Simulation summary

With r2SCAN meta-GGA, we obtain for LaIr2Si in Cmcm a density of states at the Fermi level of 0.40 per eV per atom. With r2SCAN meta-GGA, we obtain for FeMo5V6 in Immm, no. 71 a density of states at the Fermi level of 0.60 per eV per atom. With r2SCAN+rVV10, we obtain for Ba6Ge2ON in Fm-3m, no. 225 a density of states at the Fermi level of 0.72 per eV per atom. With r2SCAN meta-GGA, we obtain for Nb5Ge3C in P63/mcm a density of states at the Fermi level of 0.38 per eV per atom.